First-principles data

Calculations on Mo2SSe3 (space group Pmn21) with GFN1-xTB (tight binding) (remark: doubtful: it relaxed to a cell whose proportions differ from the given one's by over 8%) yield a relative energy vs. P21/m ordering of -7.044 meV/atom. Calculations on TeAsI (space group Pm) (Pm order with 67% unlike pairs) with rev-vdW-DF2 yield a relative energy vs. P21/m ordering of 145.2 meV/atom. With SevenNet-l3i5 (machine-learned potential), we obtain for AgNCO (space group Cm) (remark: doubtful: it includes the strain energy of another functional's geometry) a relative energy vs. P21/m ordering of 41.35 meV/atom.